First-principles data

Crystal & Space group & System & Theory & Remark & Highest phonon wavenumber at q = 0 (without LO–TO splitting) [cm-1] \\
\hline
ZrIn2 & Fddd & - & MACE-MPA-0 (machine-learned potential) & without LO-TO splitting & 175 \\
Pd4CuAl3 & P4/mmm & - & DFT-PBEsol & without LO-TO splitting & 316 \\
FeAl & Pm-3m & - & MACE-MPA-0 (machine-learned potential) & without LO-TO splitting & 294 \\
B2 PdCu & Pm-3m, cubic & - & DFT (r2SCAN) & without LO-TO splitting & 215 \\
MnInAl$_{2}$ & I4/mmm, tetragonal & - & DFT-PBEsol & without LO-TO splitting & 321 \\
ScAu2Zn & P4/mmm & - & MACE-MPA-0 (machine-learned potential) & without LO-TO splitting & 185 \\
HfSnSe$_{4}$ & P2/m, monoclinic & lattice parameters set to HfTiSe$_{4}$ values & rVV10 & without LO-TO splitting & 231 \\
CaLaNiCu & Amm2, orthorhombic & - & DFT-PBEsol & without LO-TO splitting & 185 \\
TlFeB$_{2}$O$_{6}$ & R-3, rhombohedral & lattice parameters set to InFeB$_{2}$O$_{6}$ values & DFT-PBEsol & without LO-TO splitting & 1238 \\
HfIrAu$_{2}$ & P4/mmm, tetragonal & - & PET-OMAD-S (machine-learned potential) & without LO-TO splitting & 159 \\
MgGeN$_{2}$ & P3m1, trigonal & - & DFT-PBEsol & without LO-TO splitting & 817 \\
V$_{4}$SiSnC$_{2}$ & P-6m2, hexagonal & - & PET-MAD-S 1.6 (machine-learned potential) & without LO-TO splitting & 634 \\
V$_{2}$NP & P6$_{3}$/mmc, hexagonal & - & PET-OMAD-S (machine-learned potential) & without LO-TO splitting & 595 \\
Ca2BiSb2 & Immm & +2.4% biaxial strain in the (100) plane & DFT-PBEsol & without LO-TO splitting & 178 \\
NaLi2BiI6 & R3 & +1.5% biaxial strain in the (0001) plane & DFT-PBEsol & without LO-TO splitting & 214 \\
KLa2NbO6 & C2/m & +2% biaxial strain in the (001) plane, other dimensions held & PET-MAD-S 1.6 (machine-learned potential) & without LO-TO splitting & 751 \\
Cu$_{4}$Zn$_{2}$Si$_{2}$Se$_{5}$S$_{3}$ & P1, triclinic & - & DFT-PBEsol & without LO-TO splitting & 474 \\
H2ScBr5 & P1 & - & HSE06+D3(BJ) & without LO-TO splitting & 1746 \\
B$_{2}$PSb & R3m, rhombohedral & uniaxial [0001] strain of +1% & DFT (r2SCAN) & without LO-TO splitting & 771 \\
Rb2ZrCl4Br2 & I4/mmm & - & DFT (r2SCAN) & without LO-TO splitting & 310 \\
CuAgB$_{2}$S$_{2}$Se$_{2}$ & C2, monoclinic & +0.8% isotropic strain within the (010) plane & DFT-PBEsol & without LO-TO splitting & 642 \\
Zr$_{4}$RuCu & Cmmm, orthorhombic & ε$_{biax}$ = +1% in the (100) plane, all other strains zero & PET-OMAD-S (machine-learned potential) & without LO-TO splitting & 213 \\
RhSn$_{2}$ & I4/mcm, tetragonal & +2% isotropic strain within the (001) plane & hybrid DFT (HSE06) & without LO-TO splitting & 237 \\
CuLuSe$_{2}$ & P3m1, trigonal & - & DFT-PBEsol & without LO-TO splitting & 228 \\
In$_{4}$TeSe$_{2}$S & Cm, monoclinic & -4.5% isotropic strain within the (100) plane & rVV10 & without LO-TO splitting & 268 \\
Cs$_{2}$K$_{2}$Cd$_{4}$AsP$_{3}$ & Cm, monoclinic & pressure: 2 GPa & hybrid DFT (HSE06) & without LO-TO splitting & 315 \\
GaAlAsSb & R3m, rhombohedral & - & DFT-PBEsol & without LO-TO splitting & 358 \\
In$_{2}$AlPSb$_{2}$ & Cm, monoclinic & - & DFT (r2SCAN) & without LO-TO splitting & 406 \\
TiZrSn2Sb2 & P4mm & - & DFT-PBEsol & without LO-TO splitting & 235 \\
Ba$_{3}$Hf$_{2}$O$_{7}$ & I4/mmm, tetragonal & - & DFT (r2SCAN) & without LO-TO splitting & 673 \\
L10 FePt & - & - & hybrid DFT (HSE06) & without LO-TO splitting & 240 \\
Cu$_{2}$AlBSe$_{4}$ & I-4, tetragonal & - & hybrid DFT (HSE06) & without LO-TO splitting & 568 \\